Computed values

Within r2SCAN+rVV10, KAcS₂ (R3̄m, no. 166) is found to have a nearest-neighbour bond length d(Ac–S) of 3.00 Å and a nearest-neighbour bond length d(K–S) of 3.27 Å.

C₄H₆N₄O₈ (P1̄, no. 2) was studied in r2SCAN+rVV10 shifted to the HSE06 gap, where its direct absorption onset at α = 1 μm⁻¹ equals 5.28 eV, its theoretical offset of the absorption onset above the band gap equals 0.10 eV, its direct absorption onset at α = 10 μm⁻¹ equals 5.52 eV, its direct-transition absorption coefficient α(589 nm) equals 0.00 per μm and its ideal solar cell efficiency for a 0.5 μm thick absorber with direct absorption only equals 0.0 %.

Within r2SCAN+rVV10, Cs₃Ce₃SnS₈ (R3̄m, no. 166) is found to have a DOS-weighted average of E − EF over occupied Sn 5s states of -7.37 eV, a tin 5p occupation number per atom of 1.8, a sulfur 3p occupation number per atom of 4.8 and a DOS-weighted average of E − EF over occupied S 3p states of -2.69 eV.

Within r²SCAN, Ca₂Mg₅Zn₄ (Immm, no. 71) is found to have a reflectivity at 450 nm of 74 %, a reflectivity at 550 nm of 77 %, a reflectivity at 633 nm of 78 % and a reflectivity at 650 nm of 78 %.